Computed values

With PET-OMAD-S (machine-learned potential), we obtain for Ti4GeC2P [P-6m2] a heat of formation of -1.02 eV/atom. Calculations on tetragonal MgLa2TlN [P4/mmm] with r2SCAN+D3(BJ)-ATM+SOC yield a cell volume per atom of 23.6 Å³ per atom. Calculations on KNaCa2Br6 [R3] with r2SCAN (remark: without LO-TO splitting) yield a maximum zone-center phonon frequency (no LO-TO splitting) of 203 1/cm. With PBEsol, we obtain for monoclinic InGa2Al3As4Bi2 [Cm] a G_VRH of 28.93 GPa, a Young's modulus (Voigt–Reuss–Hill average) of 73.96 GPa, a highest Γ-point phonon frequency of the simulation cell of 346.5 1/cm, a Poisson's ratio (Voigt–Reuss–Hill average) of 0.278, a polycrystalline longitudinal sound velocity of 4.130 km s⁻¹ and a polycrystalline shear wave velocity of 2.288 km s⁻¹. With SOGGA11, we obtain for K2NaAuO [P4/mmm] a second-order elastic constant C33 of 34.00 GPa, a second-order elastic constant C44 of 10.87 GPa, a Poisson's ratio (Voigt–Reuss–Hill average) of 0.240, a polycrystalline longitudinal sound velocity of 2.962 km s⁻¹, a polycrystalline shear wave velocity of 1.732 km s⁻¹ and a Debye characteristic temperature from elastic data of 178.4 K. Calculations on barium monoferrite (BaFe2S4) with HSE03 yield a calculated electronic band gap of 2.25 eV. With HSE06, we obtain for Zn4S3Te [R3m] (-1.5% uniaxial strain along [0001]) a calculated electronic band gap of 1.26 eV. Calculations on TiCu2Sn [I4/mmm] (on the lattice of TiPd2Sn) with HISS yield a calculated electronic band gap of 0.00 eV.